Calculated properties

Cu2HgSiSTe2Se (Cm), +3.6% shear strain between [001] and [010]
functional: WC
E(ε) − E(0): 2.280 meV per atom
shear stress: 0.827 GPa

monoclinic barium calcium tungstate (C2/m), uniaxial strain ε = +1% along [001]
functional: PBEsol
E(ε) − E(0): 0.730 meV per atom
tension-positive uniaxial stress: 1.601 GPa

rhombohedral TiNa2TeO6 (R3), (0001) plane strained biaxially by -2.4%
functional: r2SCAN
E(ε) − E(0): 13.76 meV per atom
mean in-plane normal stress in the tension-positive convention: -7.584 GPa

monoclinic LuSbI6 (C2), (001) plane strained biaxially by +1%
functional: r2SCAN+D3(BJ)
E(ε) − E(0): 0.833 meV per atom
mean in-plane normal stress in the tension-positive convention: 0.312 GPa

tetragonal In2CuAgSe4 (I-4), applied [001]–[100] shear of +3%
functional: PBEsol
E(ε) − E(0): 1.779 meV per atom
shear stress: 0.752 GPa

cadmium telluride, ε = +1.6% along [110], all other strain components zero
functional: LDA
E(ε) − E(0): 1.701 meV per atom
tension-positive uniaxial stress: 1.087 GPa

hexagonal PdSrSb (P-6m2), ε = +3% along [1-100], all other strain components zero
functional: PBEsol
remark: doubtful
E(ε) − E(0): 9.552 meV per atom

RbK2ReO4 (I-4), +1.6% biaxial strain in the (001) plane, other dimensions held
functional: r2SCAN+rVV10
E(ε) − E(0): 3.450 meV per atom
mean in-plane normal stress in the tension-positive convention: 1.775 GPa